Computed values

Cs2PtF6 [P-3m1], (11-20) surface, 9.3 Å film
functional: HSE03
calculated E$_{g}$: 4.12 eV

CsRb2Cr3Se6 [Cm]
functional: HSE
calculated E$_{g}$: 1.67 eV

CdAlSbSe [R3m]
functional: HSE12s
calculated E$_{g}$: 1.28 eV

CoCuSn$_{6}$ [R$\bar{3}$], (10$\bar{1}$0) facet, slab thickness = 5.3 Å
functional: HSE
calculated E$_{g}$: 0.00 eV